Simulation summary

Q: What does r2SCAN give for a Ga atom (bonded to 4 O; 2.33 Å from the defect) at interstitial H (charge -1; as a hydroxyl; nearest metals Ga at 2.3 Å, Zn at 2.4 Å, Ga at 2.5 Å, Ga at 2.5 Å and Zn at 2.7 Å) in a-GaZnO (Ga:Zn = 2:1) (remark: such values missed their lab check; a learned potential made the glass; metals trap two of the electrons; includes a lasting rearrangement of the glass)?
A: The ⁷¹Ga quadrupole coupling constant (C_Q) is 20.0 MHz and the EFG asymmetry parameter η is 0.71.

Q: What does HSE06 on r²SCAN geometries give for a Ga atom (bonded to 4 O at 1.82 to 1.92 Å) in a-InGaO (In:Ga = 1:2) (defect-free, quenched sample 8) (remark: such values missed their lab check; a learned potential made the glass)?
A: The ⁷¹Ga quadrupole coupling constant (C_Q) is -15.3 MHz.

Q: What does LAK on r²SCAN geometries give for a Ga atom (bonded to 4 O; to 5 O without the defect; 2.37 Å from the defect) at an O vacancy (charge +2; the missing O was bonded to 4 Ga; nearest metals Ga at 2.1 Å, Ga at 2.1 Å, Ga at 2.3 Å, Ga at 2.4 Å and Ga at 3.1 Å) in Ga₂O₃ with an amorphous structure (remark: such values missed their lab check; a learned potential made the glass)?
A: The ⁷¹Ga quadrupole coupling constant (C_Q) is -11.3 MHz.

Task: estimate the HSE06 on r²SCAN geometries result for a Ga atom (bonded to 4 O at 1.82 to 1.85 Å) in a-GaZnO (Ga:Zn = 1:1) (defect-free, quenched sample 8) (remark: such values missed their lab check; a learned potential made the glass; the sign means little, as η is near 1).
Answer: ⁷¹Ga quadrupole coupling constant (C_Q) -12.7 MHz

Q: What does HSE06 on r²SCAN geometries give for a Ga atom (bonded to 4 O; 2.06 Å from the defect) at an O vacancy with two H 2.7 and 4.2 Å away (charge +2; as one H on metal and a hydroxyl; the missing O was bonded to 3 Ga; the metals nearest to the vacant site are Ga at 2.0 Å, Ga at 2.1 Å, Ga at 2.4 Å, Ga at 2.8 Å and Ga at 3.4 Å) in a-GaZnO (Ga:Zn = 5:1) (remark: such values missed their lab check; a learned potential made the glass)?
A: The ⁷¹Ga quadrupole coupling constant (C_Q) is 18.8 MHz.

Q: What does HSE06 on r²SCAN geometries give for a Ga atom (bonded to 4 O at 1.80 to 1.85 Å) in a-InGaO (In:Ga = 1:5) (defect-free, quenched sample 4) (remark: such values missed their lab check; a learned potential made the glass)?
A: The ⁷¹Ga quadrupole coupling constant (C_Q) is 5.4 MHz.

Q: What does LAK on r²SCAN geometries give for a Ga atom (with a share of the trapped electrons; neighbours O at 1.90, 1.91 and 1.93 Å; nearest metal In at 2.68 Å; 3.85 Å from the defect) at interstitial H (charge -1; as a hydroxyl; nearest metals Ga at 2.5 Å, In at 2.7 Å, In at 2.8 Å, In at 3.2 Å and Ga at 3.2 Å) in amorphous In-Ga-Zn-O (In:Ga:Zn = 1:4:1) (remark: such values missed their lab check; a learned potential made the glass; metals trap two of the electrons, and in HSE06 such forms are almost never as stable as charge +1)?
A: The ⁷¹Ga quadrupole coupling constant (C_Q) is -21.9 MHz and the EFG asymmetry parameter η is 0.25.

Q: What does HSE06 on r²SCAN geometries give for a Ga atom (bonded to 4 O; 3.60 Å from the defect) at an O vacancy (charge 0; the missing O was bonded to 2 Ga and 1 Zn; nearest metals Ga at 1.6 Å, Ga at 1.8 Å, Zn at 2.5 Å, Zn at 3.0 Å and Zn at 3.4 Å) in a-GaZnO (Ga:Zn = 1:5) (remark: such values missed their lab check; a learned potential made the glass)?
A: The ⁷¹Ga quadrupole coupling constant (C_Q) is -16.1 MHz.

Task: estimate the HSE06 on r²SCAN geometries result for a Ga atom (bonded to 5 O at 1.85 to 2.07 Å) in amorphous In-Ga-Zn-O (In:Ga:Zn = 3:2:1) (defect-free, quenched sample 5) (remark: such values missed their lab check; a learned potential made the glass).
Answer: ⁷¹Ga quadrupole coupling constant (C_Q) 20.8 MHz

Q: What does HSE06 on r²SCAN geometries give for a Ga atom (bonded to 4 O; 3.60 Å from the defect) at interstitial H (charge -1; as H on metal; nearest metals Zn at 1.6 Å, Ga at 1.8 Å, Zn at 2.9 Å, Ga at 3.0 Å and Ga at 3.3 Å) in amorphous In-Ga-Zn-O (In:Ga:Zn = 1:1:2) (remark: such values missed their lab check; a learned potential made the glass; usually not the lowest form at this charge; includes a lasting rearrangement of the glass)?
A: The ⁷¹Ga quadrupole coupling constant (C_Q) is -11.9 MHz.

Task: estimate the LAK on r²SCAN geometries result for a Ga atom (bonded to 5 O; 3.02 Å from the defect) at an O vacancy holding two H (charge 0; as two H on metals; the missing O was bonded to 1 In and 2 Ga; nearest metals Ga at 1.9 Å, Ga at 2.0 Å, In at 2.5 Å, In at 3.1 Å and In at 3.3 Å) in a-InGaO (In:Ga = 2:1) (remark: such values missed their lab check; a learned potential made the glass; the sign means little, as η is near 1).
Answer: ⁷¹Ga quadrupole coupling constant (C_Q) 14.5 MHz

Task: estimate the HSE06 on r²SCAN geometries result for a Ga atom (neighbours O at 1.82, 1.89 and 1.93 Å; H at 1.56 Å; nearest metal Ga at 2.88 Å; 1.56 Å from the defect) at an O vacancy with one H 3.0 Å away (charge +1; as H on metal; the missing O was bonded to 2 In and 2 Ga; the metals nearest to the vacant site are In at 2.2 Å, Ga at 2.4 Å, Ga at 2.4 Å, In at 2.8 Å and Ga at 3.4 Å) in a-InGaO (In:Ga = 1:1) (remark: such values missed their lab check; a learned potential made the glass).
Answer: ⁷¹Ga quadrupole coupling constant (C_Q) 26.8 MHz and EFG asymmetry parameter η 0.87

Q: What does r2SCAN give for a Ga atom (bonded to 4 O at 1.82 to 1.86 Å) in amorphous In-Ga-Zn-O (In:Ga:Zn = 1:3:6) (defect-free, quenched sample 6) (remark: such values missed their lab check; a learned potential made the glass)?
A: The ⁷¹Ga quadrupole coupling constant (C_Q) is 14.4 MHz and the EFG asymmetry parameter η is 0.22.

Q: What does HSE06 on r²SCAN geometries give for a Ga atom (bonded to 4 O; 3.57 Å from the defect) at interstitial H (charge -1; as a hydroxyl; nearest metals Ga at 2.1 Å, Ga at 2.3 Å, In at 2.4 Å, Zn at 2.7 Å and Zn at 3.2 Å) in amorphous In-Ga-Zn-O (In:Ga:Zn = 2:3:1) (remark: such values missed their lab check; a learned potential made the glass; the structure isn't a minimum in HSE06; metals trap two of the electrons, and in HSE06 such forms are almost never as stable as charge +1)?
A: The ⁷¹Ga quadrupole coupling constant (C_Q) is 17.9 MHz.

Task: estimate the r2SCAN result for a Ga atom (bonded to 5 O; 3.91 Å from the defect) at an O vacancy holding one H (charge +1; as H on metal; the missing O was bonded to 3 In and 1 Zn; nearest metals In at 2.0 Å, Zn at 2.0 Å, In at 2.3 Å, In at 2.4 Å and Ga at 3.2 Å) in amorphous In-Ga-Zn-O (In:Ga:Zn = 2:1:1) (remark: such values missed their lab check; a learned potential made the glass).
Answer: ⁷¹Ga quadrupole coupling constant (C_Q) 14.2 MHz and EFG asymmetry parameter η 0.49

Task: estimate the LAK on r²SCAN geometries result for a Ga atom (bonded to 5 O; 2.55 Å from the defect) at an O vacancy holding one H (charge +1; as H on metal; the missing O was bonded to 1 In, 1 Ga and 1 Zn; nearest metals Zn at 1.8 Å, In at 2.0 Å, Ga at 2.5 Å, Ga at 3.3 Å and In at 3.7 Å) in amorphous InGaZnO4 (cooled at 3 K/ps) (remark: such values missed their lab check; a learned potential made the glass).
Answer: ⁷¹Ga quadrupole coupling constant (C_Q) 21.6 MHz

Task: estimate the r2SCAN result for a Ga atom (bonded to 4 O; 3.34 Å from the defect) at interstitial H (charge -1; as H on metal; nearest metals Ga at 1.6 Å, In at 2.8 Å, In at 3.1 Å, In at 3.3 Å and Ga at 3.3 Å) in amorphous In-Ga-Zn-O (In:Ga:Zn = 4:1:1) (remark: such values missed their lab check; a learned potential made the glass; usually not the lowest form at this charge).
Answer: ⁷¹Ga quadrupole coupling constant (C_Q) -25.8 MHz and EFG asymmetry parameter η 0.66

Q: What does LAK on r²SCAN geometries give for a Ga atom (bonded to 4 O; 3.71 Å from the defect) at an O vacancy (charge 0; the missing O was bonded to 1 Ga and 2 Zn; nearest metals Ga at 1.5 Å, Zn at 1.7 Å, Zn at 2.2 Å, Zn at 3.1 Å and Zn at 3.2 Å) in amorphous In-Ga-Zn oxide (In:Ga:Zn = 1:1:4) (remark: such values missed their lab check; a learned potential made the glass)?
A: The ⁷¹Ga quadrupole coupling constant (C_Q) is 14.7 MHz.

Q: What does HSE06 on r²SCAN geometries give for a Ga atom (bonded to 4 O and 1 H; to 4 O without the defect; 1.86 Å from the defect) at interstitial H (charge -1; as H on metal; nearest metals Zn at 1.6 Å, Ga at 1.9 Å, Ga at 3.0 Å, Ga at 3.1 Å and Ga at 3.2 Å) in amorphous In-Ga-Zn oxide (In:Ga:Zn = 1:2:1) (remark: such values missed their lab check; a learned potential made the glass; usually not the lowest form at this charge)?
A: The ⁷¹Ga quadrupole coupling constant (C_Q) is 17.7 MHz.

Task: estimate the r2SCAN result for a Ga atom (bonded to 4 O; 3.49 Å from the defect) at an O vacancy with one H 2.3 Å away (charge -1; as H on metal; the missing O was bonded to 2 In and 1 Zn; the metals nearest to the vacant site are In at 1.6 Å, In at 1.8 Å, Zn at 2.3 Å, Zn at 2.8 Å and Zn at 3.3 Å) in amorphous In-Ga-Zn-O (In:Ga:Zn = 2:1:2) (remark: such values missed their lab check; a learned potential made the glass; metals trap two of the electrons, and in HSE06 such forms are almost never as stable as charge +1).
Answer: ⁷¹Ga quadrupole coupling constant (C_Q) 16.8 MHz and EFG asymmetry parameter η 0.26